Computed values

Crystal & Case & Functional & Remark & Result \\
\hline
amorphous Ga2O3 & Ga atom (bonded to 4 O; 3.83 Å from the defect) at interstitial H (charge +1; as a hydroxyl; nearest metals Ga at 2.4 Å, Ga at 2.7 Å, Ga at 3.1 Å, Ga at 3.3 Å and Ga at 3.3 Å) & HSE06 on r2SCAN geometries & such values missed their lab check; a learned potential made the glass & ⁷¹Ga QCC (C_Q) -25.4 MHz \\
additional rhodium atom in the amorphous La$_2$Si$_2$O$_7$ matrix & charge q = +1, average of all cells & DFT-r2SCAN & not checked against measurements; a learned potential made the glass & migration energy barrier to a distance of 10 Å, referenced to the lowest site 2.41 eV \\